Computed values

With DFT-r2SCAN, we obtain for SiC [P6₃mc, no. 186] (6H polytype, in shear on (10-10) along [-12-10], other stresses relaxed) an interatomic distance of the most elongated Si-C neighbor pair at 17.5% applied shear strain of 1.955 Å, an interatomic distance of the most elongated Si-C neighbor pair at 21% applied shear strain of 1.969 Å, an interatomic distance of the most elongated Si-C neighbor pair at 24.5% applied shear strain of 1.982 Å, an interatomic distance of the most elongated Si-C neighbor pair at 28% applied shear strain of 1.993 Å, an interatomic distance of the most elongated Si-C neighbor pair at 31.5% applied shear strain of 2.000 Å and an interatomic distance of the most elongated Si-C neighbor pair at 35% applied shear strain of 2.003 Å.